| Formula | Symmetry | System | Theory | Remark | Result |
|---|---|---|---|---|---|
| interstitial H near the interface of Al2O3 on Si(001) | - | 0.0 Å into the amorphous Al2O3 from interface 2, the lower (001) face of Si against Al2O3, bonded to 1 Si at charge +1, bonded to 1 Si at charge -1 | TASK | one site in one model; one charge is only metastable; the same calculation in HSE06 missed its lab check | (+1/-1) charge transition level above the Si VBM -0.10 eV |
| baddeleyite-type HfO2 | - | Lu substituting for Hf paired with F substituting for O, charge +1, spin 1/2, on the O site with 3 Hf at a mean 2.08 Å, about C1 symmetry, nucleus: Hf with 7 O at 2.04 to 2.26 Å, 3.51 Å from the atom with the most spin | r2SCAN on HSE06 geometries | the isotropic part lacks core polarization | isotropic hyperfine coupling constant of ¹⁷⁷Hf -5.29 MHz; ¹⁷⁷Hf anisotropic hyperfine parameter b (A∥ = a + 2b) 0.06 MHz |
| W2C | P-31m | Ge on C's site, the lowest of the inequivalent sites | PBEsol on r2SCAN geometries | not checked against measurements | Ge impurity formation energy, referenced to bulk Ge and diamond 4.75 eV |
| zircon-type HfSiO4 | - | Y substituting for Hf paired with La substituting for Hf, charge 0, spin 1, about C1 symmetry, nucleus: Y with 8 O at 2.19 to 2.60 Å, part of the defect, 5.77 Å from the atom with the most spin | HSE | the defect's images may have set the spin's place; the isotropic part lacks core polarization | ⁸⁹Y HFC principal value (smallest in magnitude) 2.36 MHz; intermediate-magnitude principal component of A(⁸⁹Y) 4.86 MHz; largest-magnitude principal value of the ⁸⁹Y hyperfine tensor 5.58 MHz |
| bare α-Al2O3(0001) | - | gain peak (mostly the symmetric C-H stretch of CH3 bonded to N) in the infrared difference spectrum (after less before, reacting groups only, field normal to the surface, 20 cm-1 line width) of the step SiMe2(NMe2)2 → SiMe2(NMe2)* + NMe2*, 1.4 nm² cell | r2SCAN+rVV10 | not checked against measurements; other bonds also changed, which the equation doesn't show; the product may have lower forms | increase in infrared intensity per cell (equivalent single line of the same height) 26 km/mol |
| a-Ga-Zn-O (cation ratio Ga:Zn = 1:1) | - | O atom (bonded to 2 Ga and 1 Zn; 3.30 Å from the defect) at interstitial H (charge -1; as H on metal; nearest metals Ga at 1.6 Å, Ga at 2.5 Å, Zn at 2.7 Å, Ga at 2.8 Å and Zn at 3.0 Å) | r²SCAN | such values missed their lab check; a learned potential made the glass; usually not the lowest form at this charge; includes a lasting rearrangement of the glass | ¹⁷O quadrupole coupling C_Q (eQV_zz/h) 4.50 MHz; quadrupolar asymmetry 0.87 |
| low quartz (SiO2) | - | Na interstitial paired with Ge substituting for Si, net spin 1 μB at charge 0 and 0 μB at charge -1, in a metastable form at charge -1 | HSE06 + one-dimensional multiphonon theory | one charge is never the lowest (negative U); such values missed their lab check badly, and real capture can be far faster | direct multiphonon-emission cross section for conduction-band electron capture at room temperature, q = 0 2e-14 cm²; direct multiphonon-emission cross section for conduction-band electron capture at 150 K, q = 0 2.3e-14 cm²; direct multiphonon-emission cross section for conduction-band electron capture at 450 K, q = 0 2e-14 cm²; C_n (300 K, direct multiphonon capture, defect charge q = 0 before capture) 3.3e-07 cm³/s; apparent activation energy for thermally activated electron capture, from σ_n(T) near 300 K, capture at charge 0 0.00 eV |
| low-density amorphous InGaZnO4 (5.53 g/cm³) | - | O atom (neighbours Zn at 1.98 Å (which has 4 O), Zn at 2.00 Å (4 O), In at 2.16 Å (5 O), In at 2.20 Å (6 O)), defect-free, quenched sample 7, 1 eV broadening, energy scale calibrated to ZnO's measured peak | r2SCAN with a full core hole | such values missed their lab check; a learned potential made the glass | X-ray absorption onset E_onset at the O K edge (0.25 Mb criterion) 532.16 eV; intensity-weighted mean energy of the O K-edge absorption (528–548 eV) 538.16 eV; O K-edge XANES peak energy (peak 1 of 2) 534.0 eV; O K-edge absorption peak energy (2nd of 2 peaks) 536.4 eV |
| gaseous InMe2(NCO) | - | name: (isocyanato)dimethylindium | binary-encounter-Bethe (BEB) theory on G0W0 levels//ωB97X-D3(BJ) | not checked against measurements | peak position of the electron-impact ionization cross section 81 eV |
| the gas-phase protolysis ZrCl2F2 + HF → ZrClF3 + HCl | - | - | transition-state theory with Eckart tunneling on ωB97M-V//ωB97X-D3(BJ) | this method missed its lab check on rates; overstated, as the saddle lies below the reactants | base-10 logarithm of the high-pressure-limit probability of reaction per collision at 100 °C -2.9; base-10 logarithm of the high-pressure-limit probability of reaction per collision at 200 °C -3.1; base-10 logarithm of the high-pressure-limit probability of reaction per collision at 300 °C -3.3; base-10 logarithm of the high-pressure-limit probability of reaction per collision at 400 °C -3.3 |
| dissociation of adsorbed Mo(NH3)(CO)4 into adsorbed Mo(NH2)(CO)4 and H on Mo/N-terminated β-Mo2N(001) | - | - | RPBE//rev-vdW-DF2 | this method puts whole depositions too far uphill; a ligand is bound by another atom than usual | ΔE of reaction with adsorbates at infinite separation -0.49 eV |
| Si(100)-(2×1), with one Br on each dimer atom | - | one impact of a neutral 25 eV He atom, incident along the normal, aimed at a point 0.1 Å from the highest Si atom, on a line that passes 0.77 Å from Br 2.1 Å above the top and 0.10 Å from Si at the top, slab at 0 K, depths below the host's highest atom, negative above it | r2SCAN molecular dynamics | one trajectory, not a mean | ΔE_pot at 0.4 fs 0.02 eV; ΔE_pot at 2.2 fs 0.19 eV; ΔE_pot at 4.1 fs 1.59 eV; ΔE_pot at 6.2 fs 8.58 eV; ΔE_pot at 7.7 fs 14.27 eV; ΔE_pot at 8.8 fs 12.47 eV |
| the aqueous cleavage of the Si-O bond of Si(OH)3-OB(OH)2 (a cluster model of borosilicate glass) by HO2⁻ (keeping its O-O bond) | - | 3 further explicit waters, etchant at 1 mol/L, associative path | B3LYP-D4/C-PCM | this method missed its lab check | increase in Gibbs energy at 25 °C across the pair of points setting the barrier in ωB97M-V 66.6 kJ/mol |
| bond-breaking step Al(CH3)I* → AlI* + CH3* on the Al/Cu-terminated (101) slab of θ-CuAl2 | - | - | RPBE//rev-vdW-DF2 | - | E_a from the adsorbed reactant 0.71 eV |
| gas-phase conversion of In(NH2)Cl2 to In(NH2)2Cl via protonolysis by NH3 with release of HCl | - | - | PBE0-D3(BJ)//ωB97X-D3(BJ) | - | H(products) − H(reactants) at 298 K 100.2 kJ/mol |
| Nb_Co defect at a site 4.0 Å under the (0001) surface of ferromagnetically ordered Co | - | - | rev-vdW-DF2 | - | Nb z-coordinate relative to the top atoms of the clean slab (positive towards vacuum) -3.94 Å; Nb displacement from the ideal lattice site 0.02 Å; minimum Nb–Co interatomic distance 2.51 Å; Bader charge of the niobium atom 1.04 e; Δm_tot of the slab -5.1 Bohr magnetons; maximum displacement of the host atoms 0.11 Å |
| AlN(0001) with 75% NH2 and 25% NH3 on the top-layer Al sites | - | F atom (in ClF, which has no bond to the surface; bonded to Cl) of reacted ClF3 (split into ClF2 (with no bond to the surface) and F (on H)), coverage 1.00 per nm² | r2SCAN ΔSCF on r2SCAN+rVV10 geometries | not checked against measurements; the slab has an unscreened polarization field; other products may be lower; less sure, as electrons probably drifted into a level that the hole pulls down | core-level F 1s binding-energy shift relative to F bonded to Cl in gaseous ClF3, a mean over 3 such atoms -5.10 eV; screening contribution to the F 1s CLS with respect to F bonded to Cl in ClF3(g), averaged over 3 such reference atoms -1.53 eV |
| a single Fe adatom at an A step (with a square microfacet) of Ir(111) | - | - | transition-state theory on PBEsol with r2SCAN+rVV10's prefactor | the same calculation in r2SCAN+rVV10 missed its lab check on barriers | hop-over (roll-over) step-descent rate per path at 25 °C 27000 s⁻¹; hop-over (roll-over) step-descent rate per path at 100 °C 1.1e+06 s⁻¹; hop-over (roll-over) step-descent rate per path at 250 °C 7.7e+07 s⁻¹; hop-over (roll-over) step-descent rate per path at 400 °C 8e+08 s⁻¹ |
| an O vacancy near the interface of amorphous Al2O3 on monolayer WSe2 | - | 3.8 Å into the amorphous Al2O3 from interface 2, at a site bonded to 3 Al | HSE06+D3(BJ) | one site in one model; a metastable level; a nearby site is lower; a lower state of another sort isn't counted; this method missed its lab check | CTL (+1/0) referenced to the VBM of single-layer WSe2 1.33 eV; ε(+1/0) below the CBM of monolayer WSe2 0.41 eV; E_t − E_v (+1/0), a-Al2O3 3.61 eV; E_CBM(a-Al2O3) − ε(+1/0) 1.83 eV |
| clean Ru(0001) single-crystal surface | - | ordered monolayer of the alkyne C12H5F17 (R-C≡CH → RCC* + ½ H2, R = 1H,1H,2H,2H-perfluorodecyl), 3.17 molecules per nm², 2 per cell | rev-vdW-DF2 | this kind of calculation missed its lab check; such changes were mostly too negative | Φ_coated − Φ_uncoated 0.32 eV |
| gaseous Mn(CO)3 | - | name: tricarbonylmanganese | binary-encounter-Bethe (BEB) theory on G0W0 levels//ωB97X-D3(BJ) | not checked against measurements | σ_ion (total, electron impact, 50 eV) 12.2 Å²; σ_ion (total, electron impact, 70 eV) 13.5 Å²; σ_ion (total, electron impact, 100 eV) 13.8 Å²; σ_ion (total, electron impact, 200 eV) 12.0 Å²; σ_ion (total, electron impact, 500 eV) 7.68 Å²; σ_ion (total, electron impact, 1000 eV) 4.82 Å² |
| gas-phase dissociation Hf(OMe)4(NMe3) → Hf(OMe)3(NMe3) + OCH3 | - | - | r2SCAN-D4//ωB97X-D3(BJ) | not checked against measurements | ΔE_diss(0 K) 4.92 eV |
| SiH3-SiH3 + H2O in water, Si-Si bond cleavage (cluster model of silicon) | - | 1 further explicit water, in pure water, direct path with no adduct | ωB97M-V/C-PCM//B3LYP-D4 | this method missed its lab check | Gibbs free energy of the reactant complex relative to the separated reactants at 25 °C 23.6 kJ/mol; ΔG(TS) relative to separated reactants (Si–O formation, Si–Si scission, H transfer, 25 °C) 157.3 kJ/mol; free energy of the product complex with respect to the isolated reactants at 25 °C -61.1 kJ/mol |
| rhombohedral Pb2ZrTiO6 | R3m | Mn substituting for Zr | HSE | - | r_min(Mn–O), charge state q = +3 1.81 Å; off-centre displacement of the Mn atom at charge +3 0.27 Å; r_min(Mn–O), charge state q = 0 1.83 Å; off-centre displacement of the Mn atom at charge 0 0.21 Å; r_min(Mn–O), charge state q = -1 1.89 Å; off-centre displacement of the Mn atom at charge -1 0.19 Å |
| an extra Ti atom in amorphous Si4O5N2 | - | charge +1, Fermi level at mid-gap, mean over cells' lowest sites | r2SCAN+rVV10 on r2SCAN geometries | not checked against measurements; a learned potential made the glass | solution energy referenced to bulk Ti 0.44 eV; solution energy (atomic Ti reference) -4.44 eV |
| SiH3CH3 adsorbed on Ni/Si-terminated NiSi(111) precovered with 1.3 iPr-amd per nm² | - | 1.54 nm² cell, iPr-amd: N,N'-diisopropylacetamidinate | RPBE//rev-vdW-DF2 | the same calculation in rev-vdW-DF2 missed its lab check on clean surfaces; an adsorbed state may be short-lived; the clean surface's cell may differ in width | change in adsorption energy relative to the clean surface (positive = weaker binding) 0.13 eV |
| alpha-quartz GeO2 | P3121 | P substituting for Ge paired with Hf substituting for Ge, charge 0, spin 1/2, about C1 symmetry, nucleus: Hf with 5 O at 1.92 to 2.23 Å, part of the defect, 4.63 Å from the atom with the most spin | r2SCAN on HSE06 geometries | this charge is never the stable one | atomic spin population (Voronoi partitioning) 0.005 electrons |
| wurtzite GaN | P63mc | Fe on Ga's site next to interstitial Be, charge +1, spin 2, about Cs symmetry, nucleus: Ga with 4 N at 1.88 to 2.02 Å and 1 Be at 2.27 Å, 3.6 Å from the atom with the most spin, mean of 2 alike | PBEsol on HSE06 geometries | the isotropic part lacks core polarization | isotropic hf interaction constant a of ⁶⁹Ga 9.17 MHz; anisotropic part (A∥ − a_iso)/2 of the ⁶⁹Ga hyperfine interaction 0.85 MHz |
| lone Rh adatom at a square-microfaceted A step on Pt(111) | - | - | GGA-PBEsol | the same calculation in r2SCAN+rVV10 missed its lab check on barriers; functionals disagree on its spin | upper-terrace diffusion barrier (hopping) 0.206 eV; E_d for hopping along the lower side of the step edge 0.937 eV; activation energy for hopping down over the step edge, starting at the upper edge 0.603 eV; ESB for a descending hop (descent transition state relative to terrace transition state) 0.166 eV; step-descent barrier by exchange, from the upper step edge 0.213 eV; excess energy of the exchange-descent transition state over the terrace-diffusion transition state -0.224 eV |
| a-Ga-Zn-O (cation ratio Ga:Zn = 1:2) | - | O atom (of a hydroxyl; neighbours Zn at 2.00 Å (which has 4 O), Zn at 2.03 Å (3 O), Zn at 2.05 Å (4 O); H at 0.998 Å; 1.0 Å from the defect) at interstitial H (charge -1; as a hydroxyl; nearest metals Zn at 2.4 Å, Zn at 2.4 Å, Zn at 2.4 Å, Zn at 2.7 Å and Ga at 2.9 Å) | r²SCAN | such values missed their lab check; a learned potential made the glass; it may ionize in a larger cell; metals trap two of the electrons, and in HSE06 such forms are almost never as stable as charge +1; includes a lasting rearrangement of the glass | ¹⁷O quadrupole coupling C_Q (eQV_zz/h) -4.65 MHz; quadrupolar asymmetry 0.63 |
| Si–H oxidation reaction of SiF3-H with the ClO⁻ ion in aqueous solution | - | 3 further explicit waters, etchant at 1 mol/L, multistep oxidation | ωB97M-V/SMD//B3LYP-D4 | this method missed its lab check | ΔE_elec of the first intermediate (adduct) vs. separated reactants -91.8 kJ/mol; relative electronic energy of TS2 (Si–O bond forming, separated reactants = 0) -79.6 kJ/mol; electronic energy ΔE of intermediate 2 (adduct) referenced to the free reactants -92.1 kJ/mol; electronic energy of the third transition state relative to the separated reactants (H-O forms, Si-H breaks and O-Cl breaks) -27.7 kJ/mol; ΔE_elec of the product complex vs. separated reactants -494.8 kJ/mol |
| Ni(iPr-amd) adsorbed on Al-terminated NiAl(100) | - | iPr-amd: N,N'-diisopropylacetamidinate | RPBE//rev-vdW-DF2 | the same calculation in rev-vdW-DF2 missed its lab check | ΔE_form (ref. Ni(s), CH4(g), NH3(g), H2(g)) 7.57 eV |